formula & space group & case & theory & remark & result \\
\hline
Cl$_{4}$CsK$_{2}$Tl & #10 & - & DFT (PBEsol) & without LO-TO splitting & highest zone-center phonon frequency 154 cm-1 \\
OSe$_{3}$Te & #1 & - & hybrid DFT (HSE06) & - & calculated band gap 1.74 eV \\
Pd3WSSe4 & P3m1 & - & DFT (r2SCAN) & doubtful: it includes the strain energy of another functional's geometry & formation energy 0.00 eV/atom \\
Mg$_{4}$O$_{16}$Te$_{3}$W & #5 & - & hybrid DFT (HSE06) & - & calculated band gap 4.29 eV \\
CKNS & #57 & - & DFT (r2SCAN) & doubtful & mean electron effective mass 0.86 m_e \\
C$_{10}$H$_{8}$N$_{2}$S$_{2}$ & #14 & under 0.5 GPa pressure & HSE06+D3 & - & lattice constant a 8.129 Å; lattice constant b 6.438 Å; lattice constant c 9.524 Å; density 1.587 g/cm³; mean distance to the nearest neighbour 1.236 Å; shortest distance from S to its first shell of neighbours 1.717 Å \\
C$_{2}$Ge$_{5}$Si$_{5}$ & #8 & +0.8% strain applied along the [010] axis & DFT (PBEsol) & - & density of states within about 0.4 eV of the Fermi level 0.176 states/eV per atom; energy relative to the unstrained cell 0.307 meV/atom; uniaxial stress, positive in tension 0.858 GPa \\
Cd$_{4}$Mg$_{3}$S$_{2}$Se$_{5}$ & #160 & -1.2% isotropic strain within the (11$\bar{2}$0) plane & hybrid DFT (HSE06) & - & calculated band gap 0.89 eV \\
AuCu & #221 & +2.4% (001) biaxial strain, out-of-plane dimension fixed & CHGNet 0.3.0 (machine-learned potential) & - & energy relative to the unstrained cell 12.08 meV/atom; mean in-plane stress, positive in tension 5.300 GPa \\
Ge$_{2}$Pt$_{2}$SeTe & #4 & +2% strain applied along the [010] axis & hybrid DFT (HSE06) & - & volume 19.6 Å³/atom \\
Al$_{4}$CoIrNi$_{2}$ & #69 & - & rMS-RPBEl & - & density of states within about 0.4 eV of the Fermi level 0.480 states/eV per atom \\
Ga4Al3P2As5 & Imm2 & at 2 GPa & hybrid DFT (HSE06) & - & volume 21.6 Å³/atom \\